Calculated properties

Task: estimate the mBEEF result for ordered K0.8Na0.2At [R-3m, no. 166] (remark: doubtful: it includes the strain energy of another functional's geometry).
Answer: formation energy -1.67 eV/atom

Q: What does HSE give for the neutral In self-interstitial in La9In3O2 [P-3m1, no. 164] (28-atom cell)?
A: The density of states within about 0.4 eV of the Fermi level is 0.661 states/eV per atom.